Calculated properties

| Formula | Space group | Case | Theory | Remark | Result | lab value |
|---|---|---|---|---|---|---|
| MgCa3As2N6 | P1, No. 1 | - | r2SCAN meta-GGA | - | density 3.672 g/cm³; mean distance to the nearest neighbour 1.952 Å; lattice constant a 5.087 Å; lattice constant b 6.218 Å; lattice constant c 6.238 Å; mean distance from Mg to its 4 nearest neighbours 2.141 Å | - |
| manganese distannide | Pnnm, No. 58 | - | DFT (PBEsol) | not the ground state | density 7.543 g/cm³; mean distance to the nearest neighbour 2.675 Å; lattice constant a 6.229 Å; lattice constant b 6.679 Å; lattice constant c 3.094 Å; mean distance from the Sn site to its 3 nearest neighbours 2.682 Å | - |
| ScCdCuS3 | Cm, No. 8 | - | HSE06 hybrid DFT | - | density 3.877 g/cm³; mean distance to the nearest neighbour 2.396 Å; lattice constant a 13.18 Å; lattice constant b 4.062 Å; lattice constant c 5.589 Å; β of the conventional cell 114.8 ° | - |
| ScCaP | P4/nmm, No. 129 | - | r2SCAN meta-GGA | - | density 2.927 g/cm³; mean distance to the nearest neighbour 2.887 Å; lattice constant a 4.134 Å; lattice constant c 7.703 Å; mean distance from the Sc site to its 8 nearest neighbours 2.869 Å | - |
| CdCu2SiTe2S2 | Fmm2, No. 42 | - | HSE06 hybrid DFT | - | density 5.152 g/cm³; mean distance to the nearest neighbour 2.361 Å; lattice constant a 8.179 Å; lattice constant b 8.335 Å; lattice constant c 11.10 Å; mean distance from S to its 4 nearest neighbours 2.390 Å | - |
| ZnZr2Sc | I-4m2, No. 119 | - | r2SCAN meta-GGA | - | density 5.908 g/cm³; mean distance to the nearest neighbour 3.030 Å; lattice constant a 4.285 Å; lattice constant c 8.964 Å; mean distance from the Zn site to its 12 nearest neighbours 3.077 Å | - |
| PtW | Pmma, No. 51 | - | r2SCAN meta-GGA | - | density 20.63 g/cm³; mean distance to the nearest neighbour 2.740 Å; lattice constant a 4.487 Å; lattice constant b 2.740 Å; lattice constant c 4.961 Å; mean distance from the W site to its 12 nearest neighbours 2.785 Å | - |
| cubic calcium hexafluorozirconate | - | (001) in-plane biaxial strain of +2.4% | r2SCAN meta-GGA | - | density 2.509 g/cm³; mean distance to the nearest neighbour 2.052 Å; shortest distance from Ca to its first shell of neighbours 2.237 Å; longest distance from Ca to its first shell of neighbours 2.337 Å; strain normal to the (001) plane -0.310 % | - |
| GaPt2Zr2P | I-42d, No. 122 | - | r2SCAN meta-GGA | - | density 9.720 g/cm³; mean distance to the nearest neighbour 2.643 Å; lattice constant a 6.108 Å; lattice constant c 12.33 Å; mean distance from the P site to its 4 nearest neighbours 2.629 Å | - |
| InGa | P-6m2 | - | r2SCAN meta-GGA | - | density 6.764 g/cm³; mean distance to the nearest neighbour 3.092 Å; lattice constant a 3.267 Å; lattice constant c 4.900 Å; mean distance from the In site to its 12 nearest neighbours 3.180 Å | - |
| FeTaCSe2 | P3m1 | - | r2SCAN+D3(BJ) | - | density 8.687 g/cm³; mean distance to the nearest neighbour 2.258 Å; lattice constant a 3.254 Å; lattice constant c 8.478 Å; mean distance from the Fe site to its 3 nearest neighbours 2.028 Å | - |
| SnTi2Mg | P4/mmm, No. 123 | - | r2SCAN meta-GGA | - | density 5.318 g/cm³; mean distance to the nearest neighbour 2.930 Å; lattice constant a 4.144 Å; lattice constant c 4.341 Å; mean distance from the Ti site to its 12 nearest neighbours 2.977 Å | - |
| Zn3MgCsP3 | Pmm2, No. 25 | - | r2SCAN meta-GGA | - | density 4.157 g/cm³; mean distance to the nearest neighbour 2.600 Å; lattice constant a 4.078 Å; lattice constant b 4.179 Å; lattice constant c 10.46 Å; mean distance from the P site to its first shell of neighbours 2.515 Å | - |
| B20 ruthenium monosilicide | - | (001) in-plane biaxial strain of +1.5% | HSE06 hybrid DFT | - | density 8.222 g/cm³; mean distance to the nearest neighbour 2.370 Å; shortest distance from Ru to its first shell of neighbours 2.370 Å; longest distance from Ru to its first shell of neighbours 2.894 Å; strain normal to the (001) plane -1.456 % | unstrained RuSi (cubic, T^4, P213): density = 8.3 g/cm³ |
| AlScIn2O6 | R-3, No. 148 | - | r2SCAN meta-GGA | - | density 5.890 g/cm³; mean distance to the nearest neighbour 1.975 Å; lattice constant a 5.364 Å; lattice constant c 13.49 Å; mean distance from the In site to its 3 nearest neighbours 2.092 Å | - |
| ReNbSeTe3 | P3m1, No. 156 | - | r2SCAN+rVV10 | - | density 8.171 g/cm³; mean distance to the nearest neighbour 2.683 Å; lattice constant a 3.603 Å; lattice constant c 13.39 Å; mean distance from the Re site to its 6 nearest neighbours 2.690 Å | - |